Task: estimate the r²SCAN result for TiV5Ga2 (space group P-4m2).
Answer: electric field gradient (EFG) Vzz at titanium nuclei -1.45 ×10²¹ V/m², (Vxx − Vyy)/Vzz at the Ti site 0.42, Ti quadrupolar coupling magnitude 8.63 MHz, max. NQR freq. (Ti) 1.82 MHz, electric field gradient (EFG) Vzz at gallium nuclei 0.95 ×10²¹ V/m² and (Vxx − Vyy)/Vzz at the Ga site 0.91

Q: What does r2SCAN+rVV10 give for PbTe (space group P63/mmc)?
A: The electric field gradient (EFG) Vzz at lead nuclei is -5.57 ×10²¹ V/m², the (Vxx − Vyy)/Vzz at the Pb site is 0.00, the electric field gradient (EFG) Vzz at tellurium nuclei is 2.28 ×10²¹ V/m² and the (Vxx − Vyy)/Vzz at the Te site is 0.00.

Q: What does r²SCAN give for strontium palladium titanium oxide (Sr2PdTiO6) (space group I4/m)?
A: The electric field gradient (EFG) Vzz at strontium nuclei is -2.85 ×10²¹ V/m², the (Vxx − Vyy)/Vzz at the Sr site is 0.00, the Sr quadrupolar coupling magnitude is 21.0 MHz, the max. NQR freq. (Sr) is 3.50 MHz, the electric field gradient (EFG) Vzz at titanium nuclei is 0.77 ×10²¹ V/m² and the (Vxx − Vyy)/Vzz at the Ti site is 0.00.

Q: What does r²SCAN give for the Gd-Ru-Ga compound Gd2RuGa6 (space group Fm-3m)?
A: The electric field gradient (EFG) Vzz at gadolinium nuclei is -0.13 ×10²¹ V/m², the (Vxx − Vyy)/Vzz at the Gd site is 0.00, the Gd quadrupolar coupling magnitude is 4.13 MHz, the max. NQR freq. (Gd) is 2.07 MHz, the electric field gradient (EFG) Vzz at gallium nuclei is -2.61 ×10²¹ V/m² and the (Vxx − Vyy)/Vzz at the Ga site is 0.00.

Q: What does r²SCAN give for Ba3V2O8 (space group R-3m)?
A: The electric field gradient (EFG) Vzz at vanadium nuclei is -0.87 ×10²¹ V/m², the (Vxx − Vyy)/Vzz at the V site is 0.00, the V quadrupolar coupling magnitude is 1.09 MHz and the max. NQR freq. (V) is 0.234 MHz.

Task: estimate the r²SCAN result for Zr2Ir5AlB2 (space group P4/mbm).
Answer: electric field gradient (EFG) Vzz at zirconium nuclei 4.46 ×10²¹ V/m², (Vxx − Vyy)/Vzz at the Zr site 0.02, Zr quadrupolar coupling magnitude 19.0 MHz, max. NQR freq. (Zr) 5.69 MHz, electric field gradient (EFG) Vzz at aluminum nuclei 0.62 ×10²¹ V/m² and (Vxx − Vyy)/Vzz at the Al site 0.00

Task: estimate the r²SCAN result for the Ta-Zn-Al compound Ta2ZnAl3 (space group P63/mmc).
Answer: electric field gradient (EFG) Vzz at tantalum nuclei -12.0 ×10²¹ V/m², (Vxx − Vyy)/Vzz at the Ta site 0.00, Ta quadrupolar coupling magnitude 923 MHz, max. NQR freq. (Ta) 198 MHz, electric field gradient (EFG) Vzz at zinc nuclei 2.17 ×10²¹ V/m² and (Vxx − Vyy)/Vzz at the Zn site 0.00

Task: estimate the r²SCAN result for Zr3Co2Pd (space group P4/mmm).
Answer: electric field gradient (EFG) Vzz at cobalt nuclei -0.77 ×10²¹ V/m², (Vxx − Vyy)/Vzz at the Co site 0.00, Co quadrupolar coupling magnitude 7.84 MHz, max. NQR freq. (Co) 1.68 MHz, electric field gradient (EFG) Vzz at palladium nuclei -3.30 ×10²¹ V/m² and (Vxx − Vyy)/Vzz at the Pd site 0.00